Computed values

PET-OMat-S (machine-learned potential) predicts that ScWO4 (space group Cmmm) (remark: doubtful: it relaxed to a cell whose proportions differ from the given one's by over 8%) has a B0 of 191 GPa.

PBEsol predicts that Zn3CdTa2N6 (space group C2) has a B0 of 114 GPa.

MACE-MPA-0 (machine-learned potential) gives Au3Ag4 (space group Immm) a B0 of 100 GPa.

SevenNet-0 (machine-learned potential) gives Cd5HgS2Se4 (space group P3) a B0 of 46 GPa.